According to PBEsol, GeSiN2O (Cm) (+1.2% uniaxial strain along [001]) has an E_strain of 1.421 meV/atom and a stress along the uniaxial loading direction (positive for tension) of 3.175 GPa.